atomic O adsorbed on fluorinated bixbyite In2O3(111), with 10.1 F per nm², coverage 0.56 per nm² by r2SCAN+rVV10 (remark: one of several forms of this termination; a bond of the surface opens) → d_min(O_ads-In_surf) 2.07 Å, d(O_ads–O_surf), shortest 1.48 Å
model 2 of the a-SiO2/a-InGaZnO4 interface with a nearby oxygen vacancy, 6.6 Å into the amorphous InGaZnO4 from interface 1, total charge 0, reaction: the O vacancy + H2 → 2 H on its cations by r2SCAN+rVV10 + transition-state theory with a kT/h prefactor (remark: one path at one site in one model; not checked against measurements) → base-10 logarithm of the zero-point-corrected forward rate in s⁻¹ at 125 °C -0.7, base-10 logarithm of the zero-point-corrected forward rate in s⁻¹ at 400 °C 5.1, log10 k_r (s⁻¹, ZPE-corrected, T = 125 °C) -9.4, log10 k_r (s⁻¹, ZPE-corrected, T = 400 °C) 0.0
an isolated pair of neutral P and Os atoms, lowest electronic state found, head-on collision, by centre-of-mass energy by scalar-relativistic CCSD(T) (remark: not checked against measurements; lacks spin-orbit coupling, which matters here) → distance of closest approach at 1 eV 1.628 Å, distance of closest approach at 3 eV 1.576 Å, distance of closest approach at 10 eV 1.459 Å, distance of closest approach at 30 eV 1.284 Å, distance of closest approach at 100 eV 1.040 Å, distance of closest approach at 300 eV 0.812 Å
gaseous Ta(OH)⁺, quartet, cation of: hydroxotantalum by ωB97X-D3(BJ) (remark: a ground state's spin is unsure) → Ta-O internuclear distance 1.780 Å
gaseous SiH2=NH, name: silanimine by binary-encounter-Bethe (BEB) theory on Hartree-Fock orbitals with an ωB97M-V threshold → maximum total electron ionization cross section σ_max 6.28 Å²
amorphous InGaZnO4 of low density (4.75 g/cm³), H that isn't a hydroxyl's at an O vacancy holding two H (charge +1; with one electron trapped on metals) by r2SCAN meta-GGA (remark: not checked against measurements; a learned potential made the glass; such forms are almost never the stable ones; some sites aren't minima in HSE06) → average isotropic ¹H hyperfine coupling constant over 4 sites 82 MHz, minimum isotropic ¹H hyperfine coupling constant over 4 sites 3 MHz, isotropic part of the ¹H hyperfine tensor (highest value among 4 sites) 261 MHz, standard deviation (1σ) of the ¹H isotropic hyperfine coupling constant over 4 sites 122 MHz
dissociation of adsorbed HCN into adsorbed CN and H on the Hf/N-terminated HfN(100) surface by r2SCAN+rVV10//rev-vdW-DF2 (remark: not checked against measurements; the program warned about an electronic state) → ΔE_rxn (species adsorbed separately) -0.53 eV
Mg-doped wurtzite ZnO with Mg on 50% of cation sites, filling adjacent (0001) planes one after another, stress-free, Zn24Mg24O48 cell by DFT-LDA (remark: not checked against measurements) → ε_⊥^S (static, E ⊥ c) 7.21, static k value along c at fixed strain 7.82
atomic P on the mixed Ni/Si-terminated NiSi(111) surface by rev-vdW-DF2 → adsorbate net charge from Bader charge analysis -0.87 e, change in work function due to adsorption of one adsorbate per 1.16 nm² 0.08 eV, wavenumber of the stiffest harmonic adsorbate mode 296 cm⁻¹
4H-silicon carbide, Cl on the C site (Cl_C), on the hexagonal site of C, net spin 0 μB at charge +3 and 1 μB at charge +2, in a metastable form at charge +3 by HSE06 hybrid DFT → (3+/2+) CTL above the VBM 1.80 eV, (3+/2+) CTL below the CBM 1.34 eV
gas-phase reaction Al(tBu)3 → Al(tBu)2 + tBu by a collision-limit estimate on PBE0-D3(BJ) (remark: not checked against measurements) → log10(k∞,max/s⁻¹) at 200 °C -6.9, log10(k∞,max/s⁻¹) at 300 °C -2.0, log10(k∞,max/s⁻¹) at 400 °C 1.4
hexagonal gallium nitride (P6_3mc), intrinsic I_1 fault on the (0001) plane, with 10×10²⁰ free electrons per cm³ by PBEsol on r2SCAN geometries (remark: not checked against measurements) → fault energy per unit area 12.8 mJ/m²